With HSEsol, we obtain for lanthanum-site yttrium in hexagonal lanthanum oxide [P-3m1, no. 164] (lowest-energy configuration for each charge state) (remark: the supercell may bias an open shell's anisotropy; not checked against measurements) a P_min (q = -1, EF at VBM), lowest principal value of the elastic dipole tensor Pij (P > 0 for expansion) of -4.0 eV, an elastic dipole tensor, middle principal component, q = -1, EF at VBM, positive if the defect expands the lattice of -2.8 eV and a largest principal value of the elastic dipole tensor in charge state -1 with the Fermi level at the VBM (positive for lattice expansion) of -2.8 eV.
Calculations on an O atom (bonded to 2 Ga and 1 Zn; to 3 Ga and 1 Zn without the defect; 1.90 Å from the defect) at an O vacancy (charge 0; the missing O was bonded to 3 Ga; nearest metals Ga at 1.5 Å, Ga at 1.6 Å, Ga at 2.2 Å, Ga at 3.4 Å and Ga at 3.7 Å) in amorphous Ga-Zn mixed oxide with a molar Ga-to-Zn ratio of 5:1 with HSE06 on r2SCAN geometries (remark: such values missed their lab check; a learned potential made the glass) yield a ¹⁷O quadrupolar coupling constant C_Q of 5.40 MHz.
Calculations on aluminum-site copper in sapphire (alumina) (charge -1, spin 1/2, about C1 symmetry, nucleus: Cu with 6 O at 1.92 to 2.16 Å, part of the defect and with the most spin) with DD-PBE0 on HSE06 geometries (remark: transition-metal guests' couplings missed their lab check; the orbital term is left out, and may be large) yield a ⁶³Cu anisotropic HFCC T with A∥ = A_iso + 2T of 316 MHz.
With r2SCAN with semicore states, we obtain for the 8 Ga atoms in In-Ga-Zn oxide (amorphous, 5:1:3 metal atomic ratio) (quenched sample no. 4, free of defects) (remark: such values missed their lab check; a learned potential made the glass) an all-site mean magnitude of C_Q (eQV_zz/h) for ⁷¹Ga of 16.0 MHz and an average magnitude of C_Q(⁷¹Ga) for the 6 Ga atoms bonded to 4 O of 16.2 MHz.
Calculations on an interstitial chlorine atom in TiN (titanium nitride) [Fm-3m, no. 225] (host N forced off its site and replaced there by Cl, exposed to 1 bar HCl + 1 bar H2, compound formation suppressed) with PBEsol on rescaled r2SCAN geometries (remark: not checked against measurements; the small cell strains the interstitial, raising its energy) yield a log10 of the equilibrium concentration of dissolved Cl in atoms per host atom at 100 °C of -128.1, a log10 of the equilibrium concentration of dissolved Cl in atoms per host atom at 400 °C of -73.0 and a log10 of the equilibrium concentration of dissolved Cl in atoms per host atom at 800 °C of -47.4.
With transition-state theory on rev-vdW-DF2//r2SCAN+rVV10, we obtain for the reaction [C11H19O2]* + HfCp(NMe2)3 → NMe2* + [C11H19O2]Hf(C5H5)(NMe2)2 (HfCp(NMe2)3 = (cyclopentadienyl)tris(dimethylamido)hafnium) at a full inhibitor layer of 2,2,6,6-tetramethyl-3,5-heptanedione (enol) (bound by Hthd + NH2* → C11H19O2* + NH3; 1.7 per nm²), less one molecule per cell, on amorphous Si3N4 with 4.3×10¹⁴ cm⁻² NH2 and 4.3×10¹⁴ cm⁻² NH (surface cell area 1.16 nm², p = 10 Pa) (remark: not checked against measurements; from a constrained structure, not a true saddle; its edge-sharing tetrahedra may be unusually reactive; one patch of a glass that a learned potential made; the reference layer relaxed to a lower form; the slab has a lower form; with estimated vibrations) a log10 of the rate constant from the adsorbed state in s⁻¹ at 250 °C of -40.6.
Calculations on Hf2Cd [I4/mmm, no. 139] (DFT-r2SCAN optimised crystal structure) with r2SCAN+SOC yield a ρλ along the a axis at constant λ of 15.9 ×10⁻¹⁶ Ω m², a resistivity–mean free path product for transport along c, constant-λ approximation of 22.5 ×10⁻¹⁶ Ω m² and a ρλ product (constant mean free path, from the direction-averaged conductivity) of 17.6 ×10⁻¹⁶ Ω m².
With PBEsol, we obtain for In-doped layered hexagonal AlN (8.33% of cation sites, layers held flat) (epitaxial constraint: wurtzite-phase (0001), biaxial strain -1%, single quasirandom configuration, Al44In4N48) (remark: not checked against measurements) an energy relative to the wz film of 516.1 meV per formula unit.
Calculations on the gas-phase reaction TiCp(OMe)3 + H2O → Ti(OH)(OMe)3 + CpH with transition-state theory on PBE0-D3(BJ) (remark: not checked against measurements; the barrier from the reactants' complex may be much higher) yield a log10 of the rate per molecule in s⁻¹ at a co-reactant partial pressure of 100 Pa and 200 °C of -6.2, a log10 of the rate per molecule in s⁻¹ at a co-reactant partial pressure of 100 Pa and 300 °C of -4.7 and a log10 of the rate per molecule in s⁻¹ at a co-reactant partial pressure of 100 Pa and 400 °C of -3.7.
With optB88-vdW//r2SCAN+rVV10, we obtain for the reaction [C2H5S]* + MoO2Cl2 → Cl* + [C2H5S]MoO2Cl* at a full inhibitor layer of ethanethiol (bound by EtSH → C2H5S* + ½ H2; 5.9 per nm²) on bare (110) face of molybdenum (surface cell area 1.54 nm²) (remark: not checked against measurements) a reaction energy with the products still adsorbed, referenced to the separated reactants of -1.23 eV and an overall reaction energy, separated reactants to separated products of 1.10 eV.
Calculations on the first transition state in the aqueous cleavage of the Si-O bond of SiF2-O in the ring SiF2O(SiH2O)4 (a cluster model of SiO2) by HF with H3O⁺ (3 further explicit waters, etchant at 1 mol/L, its parts already together, associative path; at this point: Si-F forms and H transfer) with B3LYP-D4/C-PCM yield an internuclear distance of the scissile Si–O bond to the leaving group of 1.611 Å, an absolute value of the imaginary frequency of 173 cm-1, an interatomic distance r(Si-F) for the developing bond of 2.269 Å and a forming bond–leaving group bond angle of 81 °.
Calculations on gadolinium–cerium co-doped tetragonal ZrO2 (P42/nmc), on 6.25% and 3.12% of cation sites respectively, with 1.56% of O sites vacant as compensation (stress-free, Zr29Gd2CeO63 SQS supercell, one configuration) with r2SCAN+rVV10 yield a mean Bader net atomic charge on gadolinium of 2.22 e, a mean Bader net atomic charge on zirconium of 2.69 e, a mean Bader net atomic charge on cerium of 2.42 e and a mean Bader net atomic charge on oxygen of -1.35 e.
With transition-state theory on RPBE//r2SCAN+rVV10, we obtain for the ligand transfer F* + HCl → Cl* + HF, which hands Cl to a top In atom (originally bonded to 3 O and 3 F) on fluorinated In2O3(111) surface of the bixbyite phase at a F coverage of 3.4 nm⁻² (1.78 nm² supercell) (remark: r2SCAN+rVV10 missed its lab check on barriers; a barrierless path may exist) a log10 of the rate per empty site in s⁻¹ for gas-phase reactant at 1 Torr crossing the barrier at 150 °C of -5.9, a log10 of the rate per empty site in s⁻¹ for gas-phase reactant at 1 Torr crossing the barrier at 250 °C of -4.3 and a log10 of the rate per empty site in s⁻¹ for gas-phase reactant at 1 Torr crossing the barrier at 350 °C of -3.2.
With r2SCAN+rVV10, we obtain for wurtzite GaN with 41.7% Sc on the cation sublattice, the Sc atoms occupying only every other basal plane (Ga28Sc20N48 supercell, zero stress) (remark: not checked against measurements) an open-circuit LA velocity along c, vL^D of 7.19 km s⁻¹.
With transition-state theory on optB88-vdW//r2SCAN+rVV10, we obtain for (cyclopentadienyl)trimethoxohafnium adsorbed on bare (0001) face of cobalt (surface cell area 0.84 nm²) (remark: not checked against measurements; crowded by its periodic images) an Arrhenius activation energy Ea,des for desorption of the intact molecule, T = 250 °C of 1.65 eV, a log10 k_des (k_des in s⁻¹) for desorption of the intact molecule at 150 °C of 1.5, a log10 k_des (k_des in s⁻¹) for desorption of the intact molecule at 250 °C of 5.3, a log10 k_des (k_des in s⁻¹) for desorption of the intact molecule at 350 °C of 7.8 and a log10 k_des (k_des in s⁻¹) for desorption of the intact molecule at 450 °C of 9.6.
With CCSD(T)//PBE0-D3(BJ), we obtain for the gas-phase reaction SnH3(NMe2) → SnH4 + MeN=CH2 (remark: not checked against measurements) a heat of reaction at 298 K (ΔH, negative if exothermic) of 76.9 kJ mol⁻¹.